HSE06 on r2SCAN geometries run on amorphous oxide of Ga and Zn in the atomic ratio 1:2, O atom (bonded to 1 Ga and 3 Zn; 3.90 Å from the defect) at interstitial H (charge -1; as H on metal; nearest metals Zn at 1.6 Å, Zn at 1.8 Å, Ga at 2.8 Å, Ga at 2.9 Å and Ga at 3.1 Å) (remark: such values missed their lab check; a learned potential made the glass; usually not the lowest form at this charge) finished: oxygen-17 quadrupolar coupling C_Q = -2.73 MHz
r2SCAN + a Boltzmann size-effect model run on NbRh3 in P63/mmc, (10-11) top surface, current in that plane and perpendicular to [-12-10], single crystal with fully diffuse surfaces (remark: not checked against measurements; its bulk resistivity comes from a calculation that missed its lab check) finished: electrical resistivity as a 5 nm thin film at 295 K = 23.3 micro-ohm cm, electrical resistivity as a 10 nm thin film at 295 K = 16.9 micro-ohm cm, electrical resistivity as a 20 nm thin film at 295 K = 13.6 micro-ohm cm
transition-state theory on optB88-vdW//r2SCAN+rVV10 run on methylated amorphous SiO2 (a model of SiOCH), with 2.8 Si-CH3 and 1.4 OH per nm², carrying the product of O-H* + Ru(tmm)(CO)3 → O-Ru(CO)3(tmm·H)*, reaction Ru(CO)3(tmm·H)* + H2 → Ru(CO)2(tmm·H)(H2)* + CO, 1.45 nm² supercell, gas pressure 10 Pa (remark: not checked against measurements; a lower path may exist; one patch of a glass that a learned potential made; the precursor's own reaction is doubtful; the slab may have a lower form; with estimated vibrations) finished: log10[k(250 °C)/s⁻¹] for the adsorbed precursor state reacting = -5.0
scalar-relativistic ωB97M-V run on an isolated pair of neutral I and Os atoms, lowest electronic state found, relative to the separate atoms (remark: not checked against measurements; lacks spin-orbit coupling, which matters here) finished: interaction potential at an internuclear distance of 2 Å = 1.085 eV, interaction potential at an internuclear distance of 2.2 Å = -1.493 eV, interaction potential at an internuclear distance of 2.4 Å = -2.244 eV
r2SCAN+rVV10 run on amorphous SrTiO3, reaction Ti-O + H2O → Ti-OH + H-O of one molecule with one Ti-O bond, at one 1.83 Å bond picked as typical, with the attacked Ti bonded to 5 O, and the leaving O to 2 Ti and 2 Sr at angles of 90°, 94° and 129° to the bond (remark: barely checked against measurements; a learned potential made the glass; other bonds change too; probably about 0.2 eV too low, to judge by coupled cluster on molecules; the search is unsure in glasses with a metal; includes the molecule's move from another atom, where it may react more easily; the attacked bond doesn't fully break) finished: E_TS − E(lowest state of the molecule beside the bond) = 0.97 eV
PBEsol on r2SCAN geometries run on Zr atom occupying an Ta site in amorphous Ru50Ta50, averaged over sites (remark: the same calculation in r2SCAN missed its lab check; a learned potential made the glass; only 2 sites gave a value; sites were chosen for an easy hop of the host's atom) finished: vacancy-hop activation energy relative to Ta self-diffusion (migration barrier difference minus binding energy) = -0.56 eV
rev-vdW-DF2 run on adsorbed SiOH on Si-terminated tetragonal MoSi2(112) (remark: the surface itself rearranges) finished: Bader charge on the adsorbate (net) = 0.00 e, work-function difference between the surface with and without the adsorbate, one adsorbate per 1.24 nm² = 0.06 eV, largest harmonic frequency of the adsorbed species = 3639 cm^-1
rev-vdW-DF2 run on dissociation of adsorbed Ni(NO) into Ni* and NO* on Ni(111) (remark: this method puts whole depositions too far uphill; a ligand is bound by another atom than usual) finished: energy change of the surface reaction, each species adsorbed on its own = -0.01 eV
r2SCAN ΔSCF on r2SCAN+rVV10 geometries run on pristine (-111) facet of m-HfO2, surface Hf atom (bonded to 7 O, and to O of the adsorbate; 1.5 Å below the adsorbate-free surface's top heavy atom) beside reacted H2O2 (split into HO2 (on Hf) and H (on O)), at a coverage of 0.76/nm² (remark: its lab check passed, but had no case like this; other products may be lower; less sure for a transition metal in a compound) finished: XPS chemical shift of Hf 4f7/2 from the substrate component = 0.17 eV, initial-state term of ΔE_B(Hf 4f7/2) relative to the substrate line = 0.08 eV, ΔBE_final(Hf 4f7/2) vs. substrate peak = 0.09 eV
LAK on r2SCAN geometries run on amorphous oxide of Ga and Zn in the atomic ratio 5:1, O atom (bonded to 4 Ga; to 3 Ga without the defect; 2.63 Å from the defect) at an O vacancy holding one H (charge +1; as H on metal; the missing O was bonded to 3 Ga; nearest metals Ga at 1.7 Å, Ga at 1.8 Å, Ga at 2.2 Å, Ga at 3.5 Å and Ga at 3.5 Å) (remark: such values missed their lab check; a learned potential made the glass) finished: oxygen-17 quadrupolar coupling C_Q = 2.75 MHz
r2SCAN+rVV10 run on native copper oxide modeled as Cu2O(100) with 5.6 bridging OH nm⁻², reaction O-H* + MoCl5 → O-MoCl4* + HCl at a full inhibitor layer of (dimethylamino)trimethylsilane (bound by SiMe3(NMe2) + H* → SiC3H9* + C2H7N; 2.8 per nm²), 1.43 nm² supercell (remark: an unconfirmed saddle) finished: transition-state Bader charge of the reacting O atom = -1.01 e, transition-state Bader charge of the reacting H atom = 0.41 e, transition-state Bader charge of the reacting Mo atom = 2.07 e, transition-state Bader charge of the reacting Cl atom = -0.47 e
r2SCAN with spin–orbit coupling + Boltzmann transport with a constant mean free path run on hexagonal lanthanum rhodium boride (LaRh3B2) in P6/mmm, DFT-r2SCAN optimised crystal structure (remark: the same calculation in r2SCAN missed its lab check; so anisotropic that a polycrystal's value can lie far from the mean) finished: Hall carrier density at 295 K from the absolute value of the average Hall coefficient = 1.68 ×10²² cm⁻³, carrier Hall mobility normalised to a mean free path of 1 nm at 295 K = 3.43 cm²/Vs